Computed values

Measurements on Si (open-framework Si24, Cmcm) at ambient pressure find a band gap of 1.3 eV (quasidirect). HSE06@PBE predicts that open-framework Si (Si24) in Cmcm (at 2 GPa) has a theoretical band gap of 1.0 eV. LDA predicts that rhombohedral SnGeBi2Te5 in R3m, No. 160 (-1.5% biaxial strain in the (0001) plane) has a theoretical band gap of 0.0 eV. Measurements on Si0.5Ge0.5 (alloy, amorphous) find an optical gap of 1.43 eV (film, hydrogenated a-Si,Ge:H, about 50 at.% Ge, magnetron sputtered, Tauc plot). HSE06@PBE gives SiGe in Pm (-0.8% uniaxial strain along [010]) a theoretical band gap of 0.8 eV. SCAN gives tetragonal strontium titanium niobium oxide Sr2TiNbO6 in P4/mmm, No. 123 (on the lattice of Sr2ZrNbO6) a theoretical band gap of 0.0 eV. Measurements on GaP (F-43m) find a band gap of 2.25 eV (zincblende, indirect). PBE0 gives zinc-blende GaP in F-43m a theoretical band gap of 3.0 eV. r2SCAN gives orthorhombic palladium platinum silicide PdPtSi2 in Pmn2_1, No. 31 (+3% biaxial strain in the (001) plane) a theoretical band gap of 0.0 eV. PBEsol+D3 predicts that Cd2AsI in R3m has a theoretical band gap of 0.0 eV. HSE06 predicts that tetragonal TiPbO3 in P4mm, No. 99 (+3.6% uniaxial strain along [001]) has a theoretical band gap of 3.3 eV.